Computed values

Crystal & System & Functional & Remark & Result \\
\hline
an extra Ir atom in amorphous HfAl2O5 & charge 0, mean over cells & r2SCAN meta-GGA & a learned potential made the glass & Bader charge of Ir at the transition state of migration -0.17 e; total magnetization at the diffusion saddle point 1 Bohr magnetons; nearest-neighbour distance of Ir at the migration saddle point 1.99 Å; distortion energy of the amorphous matrix at the saddle point for migration 2.65 eV \\
Ir(111), with a quarter layer of O in fcc hollows (2×2) & surface Ir atom (bonded to O and 9 Ir, and to In of the adsorbate; 1.2 Å below the adsorbate-free surface's top heavy atom; one of 3 alike) beside intact adsorbed InCl3, coverage 0.98 per nm² & r²SCAN on r²SCAN+rVV10 geometries & partly dissociated, with a bond stretched by over 18% & Ir Bader charge (ground state) 0.12 e; final-state Bader charge of Ir, including the core-hole charge -0.03 e \\